compound & theory & remark & log10 rate constant (upper bound, cm3 molecule-1 s-1, 100 °C, high-P limit) & log10 rate constant (upper bound, cm3 molecule-1 s-1, 200 °C, high-P limit) & log10 rate constant (upper bound, cm3 molecule-1 s-1, 300 °C, high-P limit) & log10 rate constant (upper bound, cm3 molecule-1 s-1, 400 °C, high-P limit) \\
\hline
protonolysis reaction HfI$_4$(g) + HCOOH(g) → Hf(HCOO)I$_3$(g) + HI(g) & collision-limit rate theory on PBE0-D3(BJ)//ωB97X-D3(BJ) & the same calculation in ωB97M-V missed its lab check on rates; no saddle was found, and the real rate may be far lower; a second search found a slower path, over a saddle & -9.8 & -9.7 & -9.7 & -9.7 \\
gas-phase abstraction reaction of WBr5 with GeH3 to give WBr4 and GeH3Br & collision theory for hard spheres 5 Å across & not checked against measurements; no saddle was found, and the real rate may be far lower & -9.6 & -9.5 & -9.5 & -9.4 \\
the gas-phase ligand exchange SnCl2 + SiH3N(CH3)2 → Sn(N(CH3)2)Cl + SiH3Cl & collision-limit rate theory on r2SCAN-D4//ωB97X-D3(BJ) & not checked against measurements; no saddle was found, and the real rate may be far lower & -14.1 & -13.3 & -12.7 & -12.3 \\
gas-phase formation of ZrHF$_3$ and GeH$_3$F from ZrF$_4$ and GeH$_4$ via ligand exchange & collision-limit rate theory on PW6B95-D3(BJ)//ωB97X-D3(BJ) & not checked against measurements; no saddle was found, and the real rate may be far lower & -31.4 & -26.4 & -23.2 & -20.9 \\